Simulation summary

compound  system  functional  remark  result
gas-phase reaction GaF3 + H2S → GaF2(SH) + HF  -  transition-state theory on CCSD(T)//PBE0-D3(BJ)  not checked against measurements; the saddle lies below the separated products; the reactants first form a complex; the barrier from the reactants' complex may be much higher  lg(k′/s⁻¹) at 200 °C and 100 Pa coreactant partial pressure, pseudo-first-order 5.4; lg(k′/s⁻¹) at 300 °C and 100 Pa coreactant partial pressure, pseudo-first-order 5.0; lg(k′/s⁻¹) at 400 °C and 100 Pa coreactant partial pressure, pseudo-first-order 4.7
gas-phase reaction MnCp2 + NH3 → MnCp(NH2) + CpH  -  transition-state theory on PBE0-D3(BJ)  not checked against measurements; the saddle lies below the separated products; a ground state's spin is unsure; the barrier from the reactants' complex may be much higher  lg(k′/s⁻¹) at 200 °C and 100 Pa coreactant partial pressure, pseudo-first-order -4.7; lg(k′/s⁻¹) at 300 °C and 100 Pa coreactant partial pressure, pseudo-first-order -3.6; lg(k′/s⁻¹) at 400 °C and 100 Pa coreactant partial pressure, pseudo-first-order -2.7
gas-phase reaction Ge(OMe)4 + H2S → Ge(OMe)3(SH) + MeOH  -  transition-state theory on ωB97M(2)//PBE0-D3(BJ)  not checked against measurements; the barrier from the reactants' complex may be much higher  lg(k′/s⁻¹) at 200 °C and 100 Pa coreactant partial pressure, pseudo-first-order -6.6; lg(k′/s⁻¹) at 300 °C and 100 Pa coreactant partial pressure, pseudo-first-order -5.0; lg(k′/s⁻¹) at 400 °C and 100 Pa coreactant partial pressure, pseudo-first-order -3.9
gas-phase reaction SiH2(NHtBu)2 + HF → SiHF(NHtBu)2 + H2  -  transition-state theory on r2SCAN-D4//PBE0-D3(BJ)  not checked against measurements; the barrier from the reactants' complex may be much higher  lg(k′/s⁻¹) at 200 °C and 100 Pa coreactant partial pressure, pseudo-first-order -7.3; lg(k′/s⁻¹) at 300 °C and 100 Pa coreactant partial pressure, pseudo-first-order -5.6; lg(k′/s⁻¹) at 400 °C and 100 Pa coreactant partial pressure, pseudo-first-order -4.4
gas-phase reaction NiBr2 + SiH4 → NiHBr + SiH3Br  -  transition-state theory on PBE0-D3(BJ)  not checked against measurements; the saddle lies below the separated products; oxidative addition wasn't searched  lg(k′/s⁻¹) at 200 °C and 100 Pa coreactant partial pressure, pseudo-first-order -1.2; lg(k′/s⁻¹) at 300 °C and 100 Pa coreactant partial pressure, pseudo-first-order -0.2; lg(k′/s⁻¹) at 400 °C and 100 Pa coreactant partial pressure, pseudo-first-order 0.5
gas-phase reaction Ca(iPr-amd)2 + H2O → Ca(OH)(iPr-amd) + HiPr-amd  iPr-amd: N,N'-diisopropylacetamidinato  transition-state theory on ωB97M(2)//PBE0-D3(BJ)  not checked against measurements; the saddle lies below the separated products; the reactants first form a complex; the barrier from the reactants' complex may be much higher  lg(k′/s⁻¹) at 200 °C and 100 Pa coreactant partial pressure, pseudo-first-order 4.7; lg(k′/s⁻¹) at 300 °C and 100 Pa coreactant partial pressure, pseudo-first-order 5.6; lg(k′/s⁻¹) at 400 °C and 100 Pa coreactant partial pressure, pseudo-first-order 6.2
the gas-phase reaction SiH2I2 + NH3 → SiH2I(NH2) + HI  -  transition-state theory on ωB97M(2)//PBE0-D3(BJ)  not checked against measurements; the barrier from the reactants' complex may be much higher  lg(k′/s⁻¹) at 200 °C and 100 Pa coreactant partial pressure, pseudo-first-order 0.5; lg(k′/s⁻¹) at 300 °C and 100 Pa coreactant partial pressure, pseudo-first-order 0.9; lg(k′/s⁻¹) at 400 °C and 100 Pa coreactant partial pressure, pseudo-first-order 1.2
gas-phase reaction WO2F2 + NH3 → WO2F(NH2) + HF  -  transition-state theory on ωB97M-V//PBE0-D3(BJ)  not checked against measurements; the barrier from the reactants' complex may be much higher  lg(k′/s⁻¹) at 200 °C and 100 Pa coreactant partial pressure, pseudo-first-order -1.2; lg(k′/s⁻¹) at 300 °C and 100 Pa coreactant partial pressure, pseudo-first-order -0.5; lg(k′/s⁻¹) at 400 °C and 100 Pa coreactant partial pressure, pseudo-first-order 0.0
the gas-phase reaction PEt3 + H2O → PEt2(OH) + C2H6  -  transition-state theory on ωB97M-V//PBE0-D3(BJ)  not checked against measurements; the barrier from the reactants' complex may be much higher  lg(k′/s⁻¹) at 200 °C and 100 Pa coreactant partial pressure, pseudo-first-order -31.2; lg(k′/s⁻¹) at 300 °C and 100 Pa coreactant partial pressure, pseudo-first-order -25.3; lg(k′/s⁻¹) at 400 °C and 100 Pa coreactant partial pressure, pseudo-first-order -21.1
the gas-phase reaction Sn(tBu)(NMe2)3 + HF → Sn(tBu)F(NMe2)2 + HNMe2  -  transition-state theory on r2SCAN-D4//PBE0-D3(BJ)  not checked against measurements; the reactants first form a complex; the barrier from the reactants' complex may be much higher; at the collision or kT/h limit  lg(k′/s⁻¹) at 400 °C and 100 Pa coreactant partial pressure, pseudo-first-order 6.9
gas-phase reaction Ge(dmamp)2 + HF → GeF(dmamp) + Hdmamp  dmamp: 1-dimethylamino-2-methyl-2-propoxo  transition-state theory on PBE0-D3(BJ)  not checked against measurements; the reactants first form a complex; the barrier from the reactants' complex may be much higher  lg(k′/s⁻¹) at 200 °C and 100 Pa coreactant partial pressure, pseudo-first-order 2.6; lg(k′/s⁻¹) at 300 °C and 100 Pa coreactant partial pressure, pseudo-first-order 2.6; lg(k′/s⁻¹) at 400 °C and 100 Pa coreactant partial pressure, pseudo-first-order 2.5
gas-phase reaction PMe3 + H2O → PMe2(OH) + CH4  -  transition-state theory on ωB97M-V//PBE0-D3(BJ)  not checked against measurements; the barrier from the reactants' complex may be much higher  lg(k′/s⁻¹) at 200 °C and 100 Pa coreactant partial pressure, pseudo-first-order -29.5; lg(k′/s⁻¹) at 300 °C and 100 Pa coreactant partial pressure, pseudo-first-order -23.8; lg(k′/s⁻¹) at 400 °C and 100 Pa coreactant partial pressure, pseudo-first-order -19.8
gas-phase reaction Cu(dmap)2 + H2O → Cu(OH)(dmap) + Hdmap  dmap: 1-dimethylamino-2-propoxo  transition-state theory on r2SCAN-D4//PBE0-D3(BJ)  not checked against measurements; the saddle lies below the separated products; the barrier from the reactants' complex may be much higher  lg(k′/s⁻¹) at 200 °C and 100 Pa coreactant partial pressure, pseudo-first-order 0.2; lg(k′/s⁻¹) at 300 °C and 100 Pa coreactant partial pressure, pseudo-first-order 1.9; lg(k′/s⁻¹) at 400 °C and 100 Pa coreactant partial pressure, pseudo-first-order 1.9
gas-phase reaction VCp2 + H2O → VCp(OH) + CpH  -  transition-state theory on ωB97M(2)//PBE0-D3(BJ)  not checked against measurements; the saddle lies below the separated products; the barrier from the reactants' complex may be much higher  lg(k′/s⁻¹) at 200 °C and 100 Pa coreactant partial pressure, pseudo-first-order -9.6; lg(k′/s⁻¹) at 300 °C and 100 Pa coreactant partial pressure, pseudo-first-order -7.2; lg(k′/s⁻¹) at 400 °C and 100 Pa coreactant partial pressure, pseudo-first-order -5.6
the gas-phase reaction Ga(NMe2)3 + H2O → Ga(NMe2)2(OH) + HNMe2  -  transition-state theory on ωB97M(2)//PBE0-D3(BJ)  not checked against measurements; the reactants first form a complex; the barrier from the reactants' complex may be much higher  lg(k′/s⁻¹) at 200 °C and 100 Pa coreactant partial pressure, pseudo-first-order 4.1; lg(k′/s⁻¹) at 300 °C and 100 Pa coreactant partial pressure, pseudo-first-order 3.9; lg(k′/s⁻¹) at 400 °C and 100 Pa coreactant partial pressure, pseudo-first-order 3.7
gas-phase reaction Al(OEt)3 + NH3 → Al(NH2)(OEt)2 + EtOH  -  transition-state theory on ωB97M-V//PBE0-D3(BJ)  not checked against measurements; the saddle lies below the separated products; the reactants first form a complex; the barrier from the reactants' complex may be much higher  lg(k′/s⁻¹) at 200 °C and 100 Pa coreactant partial pressure, pseudo-first-order 4.0; lg(k′/s⁻¹) at 300 °C and 100 Pa coreactant partial pressure, pseudo-first-order 4.8; lg(k′/s⁻¹) at 400 °C and 100 Pa coreactant partial pressure, pseudo-first-order 4.5